Calculated properties

- amorphous InGaZnO4 of low density (4.75 g/cm³), O atom (bonded to 1 In, 1 Ga and 2 Zn; 2.93 Å from the defect) at an O vacancy holding one H (charge +1; as H on metal; the missing O was bonded to 2 In and 1 Zn; nearest metals In at 1.7 Å, In at 2.4 Å, Ga at 3.1 Å, Zn at 3.3 Å and In at 3.6 Å): r²SCAN (remark: such values missed their lab check; a learned potential made the glass) quadrupole coupling C_Q of ¹⁷O 3.04 MHz, field-gradient asymmetry η 0.15